DFT results

Compound	Symmetry	System	Theory	Remark	Energy of substitution [eV]
In$_{3}$GaAl$_{2}$N$_{6}$	R3	B on the Ga site (B$_{Ga}$), on 1 of 4 sublattice sites	r2SCAN+rVV10	doubtful: it includes the strain energy of another functional's geometry	1.7
Cd$_{8}$S$_{5}$SeTe$_{2}$	Pmm2	Cu on the Cd site (Cu$_{Cd}$) (site 1 of 6), on 1 of 16 sublattice sites	DFT-PBEsol	-	1.1
Sc$_{4}$Ge$_{3}$	I$\bar{4}$3d	In on the Ge site (In$_{Ge}$), on 1 of 12 sublattice sites	PET-OMat-S (machine-learned potential)	-	1.6
C11b Cr2Al	I4/mmm	Si substituting for Cr, 1 in 18	SCAN+rVV10	doubtful: it includes the strain energy of another functional's geometry	0.2
La$_{2}$AuIn$_{8}$	P4/mmm	Pd on the Au site (Pd$_{Au}$), on 1 of 4 sublattice sites	MACE-MPA-0 (machine-learned potential)	-	-0.8
CdI2-type SiS$_{2}$	-	Se on the S site (Se$_{S}$), on 1 of 36 sublattice sites	r2SCAN+rVV10	-	0.6
InGa$_{2}$Sb$_{3}$	C2	Mg on the In site (Mg$_{In}$), on 1 of 6 sublattice sites	DFT-PBEsol	-	-0.4
C54 TiSi$_{2}$	Fddd	Cd on the Ti site (Cd$_{Ti}$), on 1 of 12 sublattice sites	PET-OMat-S (machine-learned potential)	-	4.1
K$_{2}$H$_{6}$CoP$_{2}$O$_{8}$	C2/m	S on the O site (S$_{O}$) (2-fold site), on 1 of 16 sublattice sites	DFT-PBEsol	-	2.7
BaPd$_{2}$Al$_{3}$	Cmcm	Ag on the Pd site (Ag$_{Pd}$), on 1 of 8 sublattice sites	mBEEF	doubtful: it includes the strain energy of another functional's geometry	1.5
InSnSb	R3m	Pt on the In site (Pt$_{In}$) (site 1 of 2), on 1 of 8 sublattice sites	PET-MAD-S 1.6 (machine-learned potential)	-	-0.1
MnFe3	P63/mmc	Cr substituting for Fe, 1 in 18	PET-OMat-S (machine-learned potential)	-	0.3
Ba10Bi4O3	I4/mmm	Pb substituting for Bi (9-fold site), 1 in 8	vdW-DF3-opt2	doubtful: it includes the strain energy of another functional's geometry	0.8
NiCo$_{2}$Ge$_{2}$	Pmma	In on the Ge site (In$_{Ge}$) (9-fold site), on 1 of 12 sublattice sites	SCAN+rVV10	doubtful: it includes the strain energy of another functional's geometry	1.1
Zr3N4	R-3m	P substituting for N (3-fold site), 1 in 28	r2SCAN+D3(BJ)-ATM	-	2.0
Zr$_{5}$FeSb$_{3}$	P6$_{3}$/mcm	Bi on the Sb site (Bi$_{Sb}$), on 1 of 12 sublattice sites	BEEF-vdW	doubtful: it includes the strain energy of another functional's geometry	1.0